Simulation summary

AgLi2 (space group No. 191), (11-21) surface by DFT (PBEsol) -> WF 2.99 eV
Ga8Cu2Ca (space group No. 139), (114) surface by r2SCAN meta-GGA -> WF 4.17 eV
HgPdAs (space group No. 139), (001) surface by DFT (PBEsol) -> WF 4.47 eV
Ta5Ti4O (space group No. 71), (101) surface by r2SCAN meta-GGA -> WF 4.29 eV
Sc12C5S7 (space group No. 12), (13-3) surface by r2SCAN meta-GGA -> WF 3.19 eV
IrTa2B2 (space group No. 127), (211) surface by r2SCAN meta-GGA -> WF 4.42 eV
Ta3W4B2 (space group Cmmm), (081) surface by r2SCAN meta-GGA -> WF 4.80 eV
UNi3 (space group P63/mmc), (0001) surface by r2SCAN meta-GGA -> WF 3.51 eV
Nb3Mo2B12 (space group R-3m), (11-26) surface by r2SCAN meta-GGA -> WF 4.62 eV
Pt4HgZn3 (space group P4/nmm), (001) surface by r2SCAN meta-GGA -> WF 4.57 eV
perovskite VMnO3 (space group No. 62), (120) surface by r2SCAN meta-GGA -> WF 4.68 eV
Be2NiV (space group No. 225), (110) surface by DFT (PBEsol) -> WF 4.65 eV
Ag3Mn (space group No. 74), (010) surface by r2SCAN meta-GGA -> WF 4.03 eV
Co2CaSi2 (space group No. 139), (116) surface, spin polarization neglected by DFT (PBEsol) -> WF 3.81 eV
Li2AgAu (space group Fm-3m), (110) surface by DFT (PBEsol) -> WF 3.64 eV
Ni2ScB2C (space group No. 123), (111) surface, spin polarization neglected by r2SCAN meta-GGA -> WF 4.49 eV
TaRbN2 (space group No. 122), (101) surface by r2SCAN meta-GGA -> WF 3.15 eV
rock-salt TiC (space group Fm-3m), (100) surface by r2SCAN meta-GGA -> WF 4.60 eV [experimental value: work function = 3.8 eV ((100) face)]
Ti5Si3C (space group No. 193), (21-32) surface by r2SCAN meta-GGA -> WF 3.69 eV
Nb2TiC3 (space group No. 71), (103) surface by r2SCAN meta-GGA -> WF 3.63 eV
PtSi2 (space group No. 225), (331) surface by r2SCAN meta-GGA -> WF 4.75 eV
Bi3S4 (space group R-3m), (0001) surface by r2SCAN+D4 -> WF 4.79 eV
tetragonal Fe3B (space group No. 82), (110) surface by r2SCAN meta-GGA -> WF 4.23 eV
Y2LaC6 (space group No. 12), (112) surface by r2SCAN meta-GGA -> WF 2.37 eV
HfTi2Nb4Mo (space group R3m), (11-20) surface by r2SCAN meta-GGA -> WF 4.46 eV
InZr6Sb (space group No. 200), (201) surface by r2SCAN meta-GGA -> WF 3.82 eV
Pb3Y (space group No. 221), (111) surface by r2SCAN meta-GGA -> WF 3.78 eV
Cu2CaSi2 (space group No. 139), (102) surface by r2SCAN meta-GGA -> WF 3.53 eV
RuAl3 (space group I4/mmm), (114) surface by r2SCAN meta-GGA -> WF 4.37 eV
ScMoC2 (space group P63/mmc), (10-10) surface by r2SCAN meta-GGA -> WF 3.58 eV
La5AuTe4 (space group I4/m), (110) surface by r2SCAN meta-GGA -> WF 2.97 eV
LaNiP (space group P63/mmc), (10-13) surface, no spin by r2SCAN meta-GGA -> WF 2.62 eV